Calculated properties

bare RuAl(110) surface, ordered monolayer of the carboxylic acid C13H26O2 (R-COOH → RCOO* + ½ H2, R = dodecyl), 3.19 molecules per square nanometre, with 2 in the computational cell
functional: rev-vdW-DF2
remark: this kind of calculation missed its lab check; r2SCAN+rVV10's magnetism here may be an artefact; such tilts were far too large
average tilt of the tails away from the perpendicular to the surface: 56.5 deg

V_O–H complex near the a-Al₂O₃/1L-MoS₂ interface, at a depth of 1.5 Å in amorphous Al₂O₃ from interface 1
functional: r2SCAN+rVV10
remark: one site in one model; not checked against measurements
Eb(H) at constant q = +1 (vs. free H atom, Eb > 0 means bound): 3.91 eV

the aqueous equilibrium [Cr(SO4)(H2O)5]⁺ + SO4²⁻ ⇌ [Cr(SO4)2(H2O)4]⁻ + H2O, ligand, in any protonation state: sulfate
functional: ωB97M-V/SMD//B3LYP-D4 with no outer waters
remark: this method missed its lab check; the method's mean absolute error on like measurements is 9.3 log units
log10 K_assoc at T = 25 °C: 14.2
ΔG°_rxn(25 °C): -81.2 kJ/mol

pristine W(110), surface W atom (bonded to H and 10 W; level with the adsorbate-free surface's top heavy atom) beside intact adsorbed ZnEt2, adsorption density 0.88 nm⁻²
functional: PBEsol ΔSCF on r2SCAN+rVV10 geometries
remark: its lab check passed, but had no case like this; at best metastable, as a reacted form is lower
W 4f7/2 binding energy (referenced to the Fermi level, calibrated to one measured line): 31.21 eV
W 4f7/2 chemical shift referenced to the substrate's own W 4f7/2 line: -0.19 eV

gaseous c-C5HF7, name: 1,3,3,4,4,5,5-heptafluorocyclopentene
functional: G0W0@ωB97X-D3(BJ)//ωB97X-D3(BJ)
binding energy of occupied level 7 counted down from the HOMO, degenerate levels counted once: 16.1 eV
binding energy of occupied level 8 counted down from the HOMO, degenerate levels counted once: 16.5 eV
binding energy of occupied level 9 counted down from the HOMO, degenerate levels counted once: 17.0 eV
binding energy of occupied level 10 counted down from the HOMO, degenerate levels counted once: 17.3 eV
binding energy of occupied level 11 counted down from the HOMO, degenerate levels counted once: 17.9 eV
binding energy of occupied level 12 counted down from the HOMO, degenerate levels counted once: 17.9 eV

RhCp(CO)2 adsorbed on Rh(211) precovered with 11.2 H per nm², 1.78 nm² cell
functional: optB88-vdW//rev-vdW-DF2
remark: the same calculation in rev-vdW-DF2 missed its lab check on clean surfaces; an adsorbate's ring lies on the surface, and has nearly left its metal
adsorption energy (negative values indicate binding): -3.37 eV

*CH₃CH₂I → *CH₃CHI + *H on (CH₃)₃CN*-precovered Mo(110), 2.9 (CH₃)₃CN* nm⁻², slab area 1.75 × 10⁻¹⁴ cm² per cell
functional: rev-vdW-DF2
remark: not checked against measurements
ΔE_rxn (species adsorbed separately): 1.43 eV

alpha-GaN, vacancy–sulfur complex (v_Ga–S_N), charge 0, spin 1, about C1 symmetry, nucleus: Ga with 4 N at 1.93 to 1.95 Å, 1.93 Å from the atom with the most spin
functional: HSE06
remark: the isotropic part lacks core polarization
smallest-magnitude principal value of the ⁶⁹Ga hyperfine tensor: -51.4 MHz
middle principal value of A(⁶⁹Ga) by magnitude: -52.6 MHz
⁶⁹Ga principal hyperfine coupling constant (largest in magnitude): -53.3 MHz